Calculated properties

crystal  case  method  remark  result
gas-phase ion-pair formation e⁻ + GaMe(OMe)2 → GaMe(OMe)⁺ + OCH3⁻ + e⁻  -  PBE0-D3(BJ)//ωB97X-D3(BJ)  not checked against measurements  thermodynamic threshold energy at 0 K 8.85 eV
fluorosilicate glass (SiOF) with 7% F (modelled as Si36F8O68)  reaction Si-F + H2 → Si-H + HF of one molecule with one Si-F bond, at one 1.59 Å bond picked as typical, with the attacked Si bonded to 1 F and 3 O, and the leaving F to 1 Si  transition-state theory on r2SCAN+rVV10  not checked against measurements; the glass is a bond-switching model; no tunnelling or back reaction  log10 of the frequency factor in s⁻¹ at 900 °C, zero-point term included 9.5